Hf2ZrVN4 [Pmm2], on the lattice of Hf2ZrTaN4 by r²SCAN → DOS within ~0.2 eV of E_F 0.464 states/eV per atom
NbRh3 [Pm-3m], +1.5% biaxial strain in the (110) plane by HSE06 → DOS within ~0.2 eV of E_F 0.371 states/eV per atom, ⟨v_F⟩ 6.748 10⁵ m/s, E(ε) − E(0) 11.76 meV per atom, average in-plane stress (tensile positive) 8.532 GPa
Hf2WAl3 [R-3m], +3% uniaxial strain along [0001] by SG4 → DOS within ~0.2 eV of E_F 0.646 states/eV per atom, E(ε) − E(0) 10.56 meV per atom, uniaxial stress (tension positive) 6.641 GPa
In3Au4Sn [Im-3m, cubic], keeping the Mg3Au4Sn lattice by r²SCAN → DOS within ~0.2 eV of E_F 0.355 states/eV per atom